Computed values

Compound & Space group & Case & Method & Remark & Result \\
\hline
bare Ru(0001) slab & - & RuO4 adsorbed, 1.01 nm² surface unit cell & rev-vdW-DF2//r²SCAN+rVV10 & this method missed its lab check on desorption; a lower, reacted state exists & molecular adsorption energy (negative if bound) -4.09 eV \\
zinc-blende GaAs & F-43m & Ti migration by the interstitial mechanism, path: the lowest for long-range travel, charge +2 & DFT-HSE06 & - & migration barrier 1.36 eV \\
clean amorphous InGaZnO$_4$ surface & - & F atom (bonded to 2 Zn of the surface) of reacted F2 (split into F (on Ga and Zn) and F (on Zn)), θ = 0.86 nm⁻² & HSE06 ΔSCF on r²SCAN+rVV10 geometries & not checked against measurements; one small patch, and a learned potential made the glass; other products may be lower & core-level F 1s binding-energy shift (relative to F bonded to F in gaseous F2) -6.60 eV \\
one added water molecule (whole or as two hydroxyls) in amorphous In-Ga oxide (In:Ga = 3:1) & - & at a site beside a void where it rests at charge 0 as two hydroxyls, with O bonded to In at 2.17 Å, In at 2.21 Å, In at 2.23 Å, and O bonded to Ga at 1.86 Å, Ga at 2.17 Å & HSE06 (relaxed in HSE06) & a learned potential made the glass; not checked against measurements, and a related check on crystals missed; one site in one model & energy as two hydroxyls less that as the whole molecule -0.17 eV \\
SnO$_2$ (P42/mnm) heavily doped with Nb to 1.1×10²¹ cm⁻³ (4.17% substitution of Sn) & - & without spin-orbit coupling, periodic arrangement of neutral dopant atoms, undoped bulk r2SCAN cell dimensions & LAK on r²SCAN geometries & not checked against measurements; dopant states pin the Fermi level, so the carrier count is an estimate & band velocity relative to the undoped band's (corrected for the array's band folding, conduction band, at the level that 0.5 electrons per dopant would reach) 0.96; spectral weight kept by the unfolded band (conduction band, at the level that 0.5 electrons per dopant would reach) 96 %; share of the band on Nb (conduction band, at the level that 0.5 electrons per dopant would reach) 0.4 %; share of the band on the replaced atom before doping (conduction band, at the level that 0.5 electrons per dopant would reach) 2.4 % \\
amorphous InZnO_x (In/Zn = 1/5) & - & H atom (of a hydroxyl; nearest O at 0.996 and 1.63 Å; its O has Zn at 1.95 Å (which has 4 O), In at 2.23 Å (5 O)) at interstitial H (charge -1; as a hydroxyl; nearest metals Zn at 2.4 Å, Zn at 2.5 Å, In at 2.6 Å, Zn at 2.7 Å and In at 2.9 Å) & HSE06 on r²SCAN geometries & such values missed their lab check, which had only other elements; a learned potential made the glass; it may ionize in a larger cell; metals trap two of the electrons, and in HSE06 such forms are almost never as stable as charge +1 & quadrupole coupling C_Q of ²H 0.200 MHz; field-gradient asymmetry η 0.10 \\
isolated Au atom on defective free-standing ML 1H-MoS$_2$ (one V_S, upper S sublayer) & - & - & r²SCAN+rVV10 & not checked against measurements & barrier to pass through the sheet from where it lands (from above) 5.99 eV; barrier to pass through the sheet from where it lands (from below) 3.88 eV \\
splitting of chemisorbed CH$_3$I into adsorbed CH$_3$ and an iodine adatom on Si-terminated TaSi$_2$(10$\bar{1}$2) & - & - & optB88-vdW//rev-vdW-DF2 & the same calculation in rev-vdW-DF2 missed its lab check & activation barrier from the adsorbed reactant 0.59 eV; energy of the transition state relative to the gas-phase reactant -0.01 eV \\